Simulation summary

Q: What does PBEsol (partly with r2SCAN force constants) + T-matrix and Boltzmann transport give for interstitial Fe in 4H-SiC (P63mc) (4H polytype, charge +2, no free-carrier scattering, 1e20 defects/cm³) (remark: the same calculation in r2SCAN missed its lab check on dopants that give free carriers; the defect's scattering is probably a little low)?
A: The average rate of phonon scattering by defects at 2 THz from bond-stiffness changes alone is 0.043 ns⁻¹, the average rate of phonon scattering by defects at 3 THz from bond-stiffness changes alone is 0.22 ns⁻¹, the average rate of phonon scattering by defects at 4 THz from bond-stiffness changes alone is 0.69 ns⁻¹, the average rate of phonon scattering by defects at 6 THz from bond-stiffness changes alone is 5.0 ns⁻¹, the average rate of phonon scattering by defects at 8 THz from bond-stiffness changes alone is 67 ns⁻¹ and the average rate of phonon scattering by defects at 12 THz from bond-stiffness changes alone is 94 ns⁻¹.